Computed values

DD-RSH-CAM run on BaBON in P21/c, monoclinic finished: calculated band gap by DD-RSH-CAM = 5.24 eV
DD-RSH-CAM run on GaOF in Pmmn finished: calculated band gap by DD-RSH-CAM = 7.23 eV
DD-RSH-CAM run on KBa3CN5F4 in Cmme, orthorhombic finished: calculated band gap by DD-RSH-CAM = 6.38 eV
DD-RSH-CAM run on Ta8CuY4LiRb2O28 in C2, monoclinic finished: calculated band gap by DD-RSH-CAM = 4.85 eV
DD-RSH-CAM run on Ac2S3 in I-42d finished: calculated band gap by DD-RSH-CAM = 3.52 eV